RPBE gives Ag→Ru substitution (Ag in place of Ru) at the Σ3 (112)[1-10] symmetric tilt GB in CsCl-structure RuAl (0.87 nm² per solute atom) (remark: not checked against measurements) a segregation energy from a substitutional site in bulk RuAl (negative if bound) (most stable site) of -0.08 eV.